oxygen vacancy near the Si2N2O/Si(001) interface, distance to interface 2 = 1.8 Å, in a-Si2N2O, Si coordination number 2
functional: HSE
remark: one site in one model
net spin moment, q = +1: 1 μB
d(Si–Si), shortest across the vacancy in the +1 charge state: 3.98 Å
maximum on-site spin moment from Hirshfeld partitioning, on Si, charge state +1: 0.60 μB

an extra Na atom in amorphous SiOₓ with x = 1.75, charge +1, mean over cells' lowest sites
functional: r²SCAN
remark: the glass is a bond-switching model
spin moment of the whole cell (N↑ − N↓): 0 μB

O_i point defect near the interface of a-HfO2 on a-In3GaZn2O8, 2.8 Å deep in the a-HfO2 layer measured from interface 1, with bonds to 3 Hf and 1 O when charged +2, and to 3 Hf when charged -2
functional: HSE
remark: one site in one model; the defect moves or rebonds away from this site
net spin moment, q = -1: 1 μB
shortest bond length of the O atom, to Hf, charge state -1: 2.098 Å
intrinsic atomic orbital (IAO) partial charge of O in charge state -1: -0.81 e
maximum on-site spin moment from Hirshfeld partitioning, on O, charge state -1: 0.69 μB

O on As's site with added H near the interface of Al2O3 on As-terminated In0.5Ga0.5As(001), 4.4 Å deep in In0.5Ga0.5As, interface 1, top As-terminated In0.5Ga0.5As(001)/Al2O3 interface
functional: HSE
remark: one site in one model
net spin moment, q = +1: 1 μB
maximum on-site spin moment from Hirshfeld partitioning, on Ga, charge state +1: 0.39 μB